We ran hybrid DFT (HSE06) on interstitial H in Sr3AlP3 (space group Cmce) and found that its (+/−) CTL above the VBM is 1.42 eV and its (+/−) CTL below the CBM is 0.38 eV.
We ran DFT (r2SCAN) on the (10-11) surface of nowackiite (Cu6Zn3As4S12) (terminated by AsS over As) and found that its E_vac − EF is 5.71 eV.
When the ZnSiAsP(001) surface (space group No. 9) (terminated by half a plane of AsP over ZnSi, from the bulk band edges) is calculated with DFT (r2SCAN), the IP is 5.62 eV.
We ran hybrid DFT (HSE06) on a H interstitial paired with F replacing S (H_i–F_S) in 2H-moly disulfide (space group No. 194) and found that its (2+/0) CTL above the VBM is 0.13 eV, its (2+/0) CTL below the CBM is 1.30 eV, its (0/−) CTL above the VBM is 1.08 eV and its (0/−) CTL below the CBM is 0.36 eV.